Simulation summary

* InAlP2 (space group P-4m2), (001) in-plane biaxial strain of -0.5%: PBE energy difference ΔE with respect to the unstrained lattice 0.396 meV/atom, direction-averaged in-plane stress σip (positive for tension) -0.529 GPa